Simulation summary

Compound  Space group  System  Method  Remark  Highest phonon wavenumber at q = 0 (without LO–TO splitting) [cm^-1]
Na4BeAs2  R-3m  -  PBEsol  without LO-TO splitting  801
antiperovskite La3InO  -  uniaxial strain ∥ [110]: +2.25%, transverse dimensions constant  HSE06  without LO-TO splitting  331